Computed values

4H-SiC (space group P63mc), Al on Si's site next to interstitial H, on the quasi-cubic site of Si, net spin 1 μB at charge -1 and 0 μB at charge -2 by HSE06 (remark: one charge is never the lowest (negative U); the pair isn't bound at some charges) -> ΔQ (-1/-2) 1.10 amu^½ Å, maximum ionic displacement between the -1 and -2 charge states 0.26 Å